Computed values

According to hybrid DFT (HSE06), WMnFeGa in F-43m, cubic (remark: doubtful) has a calculated energy gap of 0.3 eV.

According to DFT (r2SCAN), Sn3Si2 in R-3m, rhombohedral (under an applied pressure of 1.5 GPa) has a calculated energy gap of 0.0 eV.

At the DFT (r2SCAN) level, MgAg2ZrSe4 in I-4 shows a calculated energy gap of 2.0 eV.

According to mBEEF, Sn4Se3Te in Cmmm, orthorhombic has a calculated energy gap of 0.0 eV.

According to M06-SX, Cd5HgS3Te3 in Cm, monoclinic ((001) biaxial strain, ε∥ = +1.6%, ε⊥ = 0) has a calculated energy gap of 1.1 eV.

At the hybrid DFT (HSE06) level, Ru3RhPt2 in P3m1, trigonal shows a calculated energy gap of 0.0 eV.

At the DFT (r2SCAN) level, CrInF6 in R-3, rhombohedral shows a calculated energy gap of 2.9 eV.

At the LDA (VWN) level, Co2B3 in P6_3/mmc, hexagonal shows a calculated energy gap of 0.0 eV.

At the DFT (PBEsol) level, Na4LiI5 in R-3m (+1% biaxial strain in the (11-20) plane) shows a calculated energy gap of 3.6 eV.

According to hybrid DFT (HSE06), RbGaTe2 in Ama2 has a calculated energy gap of 2.1 eV.

According to GW (G0W0@r²SCAN), ZnAl2O4 in P-42m, tetragonal (in the unit cell of CdAl2O4) has a calculated energy gap of 4.9 eV.

Measurements on unstrained PtS (tetragonal, B17, P42/mmc) find an optical gap of 0.8 eV (polycrystal). According to GW (G0W0@PBE), PtS in P42/mmc (+0.75% biaxial strain in the (001) plane) has a calculated energy gap of 1.1 eV.

At the DFT (r2SCAN) level, Y2ScInP4 in I-4m2, tetragonal shows a calculated energy gap of 0.0 eV.

At the DFT-LDA level, Mg2AgF5 in Cmcm shows a calculated energy gap of 1.8 eV.

At the hybrid DFT (HSE06) level, Sr2SiTeSe3 in P2_1/m, monoclinic shows a calculated energy gap of 2.4 eV.

At the DFT (r2SCAN) level, SrPtZn4 in P-6m2, hexagonal shows a calculated energy gap of 0.0 eV.